initially bare Ge(100), with buckled dimers (p(2×2)), then modified (added Br: 4.7 per nm²), recoil ejection of Br from the surface, kick along the outward normal to the Br atom, which has 1 Br-Ge bond to the surface and is outermost, 1.28 nm² cell at 0 K, one trajectory after a recoil of 3.774 eV
functional: r2SCAN molecular dynamics
rise of the Br (at 17.5 fs): 0.51 Å
rise of the Br (at 39.27 fs): 1.04 Å
rise of the Br (at 66.81 fs): 1.56 Å
rise of the Br (at 101.7 fs): 2.08 Å
rise of the Br (at 137.7 fs): 2.52 Å